Formula  Case  Method  Remark  Result
β-Si3N4(0001) slab with 6.0 NH2 and 6.0 NH surface sites per nm²  reaction N-SiH2(NHtBu)* + NH2 → N-SiH(NHtBu)* + NH3 (hydrogen abstraction by a radical; following N-H* + SiH2(NHtBu)2 → N-SiH2(NHtBu)* + tBuNH2; the grafted Si is bonded to one NH of the surface), 1.50 nm² cell  r2SCAN+rVV10  charges from the smooth valence density  net Bader charge of the reacting Si at the TS 2.80 e; net Bader charge of the reacting H at the TS -0.48 e; net Bader charge of the reacting N at the TS -0.94 e
a-SiO2 surface, F surface density 4.1 nm⁻²  ligand transfer F* + B(CH3)3 → CH3* + BF(CH3)2, which hands CH3 to a top Si atom (originally bonded to 3 O and 1 F), 1.45 nm² cell  r2SCAN+rVV10  one patch of a glass that a learned potential made; the surface is metastable, as it has a lower form  Bader charge on the reacting Si atom in the transition state 3.32 e; Bader charge on the reacting F atom in the transition state -0.87 e; Bader charge on the reacting B atom in the transition state 2.08 e; Bader charge on the reacting C atom in the transition state -0.84 e